crystal & space group & case & method & result \\
\hline
cubic CoNbTaTi & F-43m & same cell size and shape as TiTaMoCo & PBEsol & DOS near EF (about ±0.2 eV) 0.897 states/eV per atom; mean Fermi velocity ⟨vF⟩ 2.695 10⁵ m/s; arithmetic mean of the Voigt and Reuss shear moduli 81.82 GPa; polycrystalline Young's modulus (Hill) 217.7 GPa; C11 358.7 GPa; C12 140.9 GPa \\
hexagonal NiLaSb & P6_3/mmc & (10-10) plane strained biaxially by +2.4% & PBEsol & DOS near EF (about ±0.2 eV) 0.541 states/eV per atom; energy difference ΔE with respect to the unstrained lattice 7.756 meV per atom; mean in-plane stress (negative in compression) 2.241 GPa \\